First-principles data

Formula, Space group, Case, Functional, Result
Ag2Pd(SO4)2, P-1, -, r²SCAN, formation enthalpy -1.03 eV per atom
Cu5Ge, Cmmm, -, r²SCAN, pressure coefficient of the highest-frequency mode 3.9 cm-1/GPa; −∂ln ν/∂ln V for the topmost phonon mode 2.50; smallest Gruneisen parameter of phonon modes at 50 cm-1 and above 2.0; K 151 GPa
zinc(II) sulfide, "P3m1, trigonal", T = 300 K, r²SCAN, median MFP of heat-carrying phonons 340 nm; median group velocity of heat-carrying phonons 2.7 km/s; median τ of heat-carrying phonons 130 ps
SnSe2, I-42d, -, r²SCAN+rVV10, nearest-neighbour Sn–Se distance 2.55 Å